Within transition-state theory on rev-vdW-DF2//r2SCAN+rVV10, the etch step (*O)2SiF2 + CH3F(g) → (*O)SiF3 + *OCH3 (CH3F breaking the Si-O back bond) on hydroxylated (0001) surface of α-quartz SiO2 with 9.7 geminal Si-OH groups per nm² (1.44 nm² cell) (remark: r2SCAN+rVV10 missed its lab check on barriers) is found to have a log10 of the rate of crossing the barrier in s⁻¹ (from the gas at 1 Torr, per free site, 25 °C) of -45.0, a log10 of the rate of crossing the barrier in s⁻¹ (from the gas at 1 Torr, per free site, 250 °C) of -25.2, a log10 of the rate of crossing the barrier in s⁻¹ (from the gas at 1 Torr, per free site, 600 °C) of -14.4, a log10 of the rate constant of crossing the barrier in s⁻¹ (from the adsorbed state, 25 °C) of -41.6, a log10 of the rate constant of crossing the barrier in s⁻¹ (from the adsorbed state, 250 °C) of -19.3 and a log10 of the rate constant of crossing the barrier in s⁻¹ (from the adsorbed state, 600 °C) of -7.3.